At the r2SCAN level, Au2Pd3Ti2 (C2/m) shows a product of resistivity and electron mean free path along the least favourable axis of 21.8 ×10⁻¹⁶ Ω m².
At the HSE06 level, AgKCl4 (C2/c) shows a computed bandgap of 2.09 eV.
At the r2SCAN level, CuPdCaGe2 (I-4m2) shows an electric field gradient V_zz at Ca of -0.11 ×10²¹ V/m², a Ca quadrupolar asymmetry parameter η_Q of 0.00, a modulus of the calcium nuclear quadrupole coupling e²Qq/h of 0.105 MHz, a highest Ca NQR frequency of 0.023 MHz, an electric field gradient V_zz at Pd of 1.62 ×10²¹ V/m² and a Pd quadrupolar asymmetry parameter η_Q of 0.00.
At the r²SCAN+U level, VLiP2O7 (P2_1) shows a C11 of 155 GPa, a C12 of 41.6 GPa, a C13 of 48.1 GPa, a C22 of 120 GPa, a C23 of 52.2 GPa and a C33 of 132 GPa.
At the r2SCAN level, SrTe3O8 (P4_2/m) shows a B/G ratio of 3.25, a longitudinal speed of sound of 4.70 km s⁻¹, a sound velocity v_T (shear mode) of 2.19 km s⁻¹, a Debye sound velocity v_D of 2.47 km s⁻¹, a θ_Debye of 310 K and a glass limit of κ_lat of 0.90 W/mK.
According to r²SCAN+rVV10, C14H20N2O2S (P2_1) has an average net Bader charge per C atom of 0.03 e, an average net Bader charge per H atom of 0.09 e, an average net Bader charge per O atom of -1.39 e, an average net Bader charge per N atom of -1.31 e and an average net Bader charge per S atom of 3.20 e.
At the r2SCAN level, SnCuCa2 (P4/mmm) shows an average volume of calcium atoms by Bader partitioning of 14.9 Å^3, an average volume of copper atoms by Bader partitioning of 30.0 Å^3 and an average volume of tin atoms by Bader partitioning of 39.8 Å^3.
At the r2SCAN level, InTl3Li6 (P2_1/m) shows a DOS at the Fermi level of 0.30 per eV per atom.
At the r2SCAN level, SrCo2Sn8 (Cccm) shows a Sr 4d partial density of states at the Fermi level per eV per Sr atom of 0.32, a Co 3d partial density of states at the Fermi level per eV per Co atom of 0.75, a Sn 5s partial density of states at the Fermi level per eV per Sn atom of 0.069 and a Sn 5p partial density of states at the Fermi level per eV per Sn atom of 0.30.
At the r2SCAN level, PtIrRhCo (P4mm) shows an average volume of cobalt atoms by Bader partitioning of 9.7 Å^3, an average volume of rhodium atoms by Bader partitioning of 13.2 Å^3, an average volume of iridium atoms by Bader partitioning of 15.3 Å^3 and an average volume of platinum atoms by Bader partitioning of 16.2 Å^3.
At the r2SCAN level, Ru4ThAs12 (Im-3) shows an average net Bader charge per Th atom of 1.98 e, an average net Bader charge per Ru atom of -0.07 e and an average net Bader charge per As atom of -0.14 e.
At the r²SCAN+SOC level, InSnBF6 (C2) shows a hole-band spin splitting of 0.00 meV and an energy separation of the spin-split conduction bands of 37 meV.
According to r2SCAN, AgPdSnS4 (Imma) has an average volume per atom of 20.8 Å^3/atom.
According to r2SCAN, Sn3RuY (I4mm) has an average volume per atom of 24.3 Å^3/atom.
At the HSE06 level, Cu5Sr2F14 (C2/c) shows a computed bandgap of 4.46 eV.
According to r2SCAN, Hg2KF7 (Cmmm) has a net magnetization of 0.12 Bohr magnetons per atom.
At the r2SCAN level, Al2MgO4 (P3m1) shows a m_e* (∥ ab) of 0.41 m0 and an electron effective mass along the c axis of 0.45 m0.
At the r2SCAN level, Co3YB2 (P6/mmm) shows an optical reflectivity R at 450 nm of 47 %, an optical reflectivity R at 550 nm of 52 %, an optical reflectivity R at 633 nm of 55 % and an optical reflectivity R at 650 nm of 56 %.
According to r2SCAN, PuULa2N6 (P2_1/c) has an average volume of lanthanum atoms by Bader partitioning of 19.2 Å^3, an average volume of uranium atoms by Bader partitioning of 15.0 Å^3, an average volume of plutonium atoms by Bader partitioning of 14.6 Å^3 and an average volume of nitrogen atoms by Bader partitioning of 14.0 Å^3.
At the r2SCAN level, BiPd4La2As3 (P-4m2) shows a modulus of the bismuth nuclear quadrupole coupling e²Qq/h of 544 MHz and a highest Bi NQR frequency of 90.7 MHz.
At the r²SCAN+U level, V3TiLi2O8 (R-3m) shows an absorption cross section per unit volume of a small sphere in water from 400 to 700 nm of 3.9 μm²/μm³ and an absorption cross section per unit volume of a small sphere in water from 700 to 1350 nm of 6.7 μm²/μm³.
At the HSE06 level, BaYB2O6 (R-3) shows a computed bandgap of 0.00 eV.
According to r²SCAN+rVV10, RhCoSe4 (P2/m) has a mean ε2 over 800–2500 nm (interband only, no Drude term) of 25.
According to r2SCAN, MnTh2N4 (I4/mmm) has a n(N 2p) per atom summed over filled states of 4.0 and an occupied N 2p band center relative to the valence band maximum of -2.95 eV.